First-principles data

* Li2FeSnO4 in I-4m2: r2SCAN+U mass per unit volume 5.23 g/cc
* BiNbO3 in P21, no. 4: r2SCAN+rVV10 mass per unit volume 7.34 g/cc, decomposition energy ΔE_d (compound minus competing phases) 43 meV/atom, cohesive energy 5.84 eV per atom, D(E_F) 0.06 per eV per atom
* NiB8 in P-1: r²SCAN mass per unit volume 3.62 g/cc, cohesive energy 5.99 eV per atom, D(E_F) 0.116 per eV per atom
* Nb2V3Ge in R-3m: GGA-PBEsol mass per unit volume 7.77 g/cc, decomposition energy ΔE_d (compound minus competing phases) 22 meV/atom, D(E_F) 0.93 per eV per atom
* Y3MoN5 in P21/m, no. 11: r²SCAN mass per unit volume 5.34 g/cc, decomposition energy ΔE_d (compound minus competing phases) 10 meV/atom, cohesive energy 6.14 eV per atom
* CoP in Pnma: r²SCAN mass per unit volume 6.60 g/cc, decomposition energy ΔE_d (compound minus competing phases) -18 meV/atom, cohesive energy 4.56 eV per atom, D(E_F) 0.31 per eV per atom [observed: density 6.402 g/cm³ (x-ray)]
* ZnFeO2 in Cm, no. 8: r2SCAN+U mass per unit volume 5.25 g/cc, decomposition energy ΔE_d (compound minus competing phases) 49 meV/atom
* Mg2Zn2SiN4 in Pbca, no. 61: r²SCAN mass per unit volume 3.98 g/cc, decomposition energy ΔE_d (compound minus competing phases) 126 meV/atom, cohesive energy 4.03 eV per atom